DFT results

a-In–Ga–Zn–O with cation ratio In:Ga:Zn = 1:2:1, Ga atom (bonded to 4 O at 1.81 to 1.88 Å) (the 3rd highest in coupling of 3 such), sample 6, generated by quenching, no defect introduced
functional: LAK on r2SCAN geometries
remark: such values missed their lab check; a learned potential made the glass; the sign means little, as η is near 1
quadrupole interaction constant C_Q of the ⁷¹Ga nucleus: -16.9 MHz

gas-phase ligand exchange CoCl2 + Al(N(CH3)2)3 → Co(N(CH3)2)Cl + Al(N(CH3)2)2Cl
functional: ωB97M-V//ωB97X-D3(BJ)
quantum tunnelling correction factor at 100 °C from the Eckart model for the highest transition state: 1
quantum tunnelling correction factor at 200 °C from the Eckart model for the highest transition state: 1
quantum tunnelling correction factor at 300 °C from the Eckart model for the highest transition state: 1
quantum tunnelling correction factor at 400 °C from the Eckart model for the highest transition state: 1

4H-SiC, gallium-vacancy pair (Ga$_{Si}$–v$_{C}$), minimum-energy configuration at every charge state
functional: HSE06 hybrid DFT
remark: not checked against measurements
relaxation volume of the defect with charge -1, electron chemical potential at the VBM: 1.5 Å³
relaxation volume at charge -1, Fermi level at the bottom of the conduction band: 1.1 Å³
formation energy shift per percent of tensile biaxial (001) strain, q = -1, at E$_F$ = E$_V$: 21 meV/%
dE_f/dε for uniaxial stress ∥ [100] (ε > 0 in tension, q = -1, E$_F$ = E$_{VBM}$, min. over orientations): -61 meV/%
maximum strain derivative of the defect formation energy over orientations, uniaxial tension along [100], charge state -1, Fermi level at the VBM: 81 meV/%

C$_2$H$_2$_ad on the CoAl(110) facet terminated by both Al and Co and already bearing Al(CH$_3$) at a surface density of 7.7 nm⁻², supercell area of 0.91 nm²
functional: rev-vdW-DF2
adsorption-induced work function change: -0.18 eV
harmonic ν$_{max}$ of the adsorbate: 2959 cm^-1

heavily tin-doped GaSb (F-43m, 1.1×10²¹ dopant atoms/cm³ on 6.25% of the gallium sites), ordered doping with neutral centers, lattice parameters constrained to undoped r2SCAN+rVV10 values, excluding spin-orbit coupling
functional: r2SCAN meta-GGA
remark: the same calculation in HSE06 missed its lab check; the sampled k-points may miss some valleys
ε$_F$ − ε$_v$: 1.096 eV
optical band gap widening: 0.645 eV
optical effective mass of the conduction electrons: 0.203 m₀
unscreened plasma energy ħω_p: 2.73 eV

a regular Si-Si bond near the interface of SiO2 on relaxed Si0.25Ge0.75(001), 0.7 Å into the Si0.25Ge0.75 from interface 2, total charge 0, reaction: Si-Si + H2O → Si-OH + H-Si
functional: HSE06 hybrid DFT
remark: one path at one site in one model; the bonds that change differ from those named; not checked against measurements
barrier height for the reverse reaction: 1.54 eV

amorphous gallium zinc oxide with an atomic Ga:Zn ratio of 1:5, O atom (neighbours Ga at 1.83 Å (which has 4 O), Zn at 2.00 Å (4 O), Zn at 2.01 Å (4 O), Zn at 2.30 Å (5 O)), defect-free quenched configuration #1, spectral broadening 1 eV, measured ZnO peak used as the energy calibration standard
functional: r2SCAN with half a core hole
remark: such values missed their lab check; a learned potential made the glass
oxygen K-edge photoabsorption onset (defined by σ reaching 0.25 Mb): 532.14 eV
centroid energy of the O K-edge absorption spectrum between 528 and 548 eV: 538.72 eV
O K-edge XANES peak energy (peak 1 of 2): 536.6 eV
position of the 2nd of 2 oxygen K-edge absorption peaks: 539.8 eV

isolated slab of 6 cation layers cleaved from bulk Fm-3m fluorite CeO$_2$ parallel to (111), (1×2) slab cell, clean, 2 Gd-for-Ce substitution and 1 V_O per 102 Å² surface unit cell, dopants in the surface cation plane
functional: r2SCAN+rVV10
remark: not checked against measurements
solution energy (taking up bixbyite Gd2O3 and giving off fluorite CeO2): 0.204 eV per Gd
change in E$_{vac}$(dopant side) − E$_{vac}$(far side) due to doping: -0.31 eV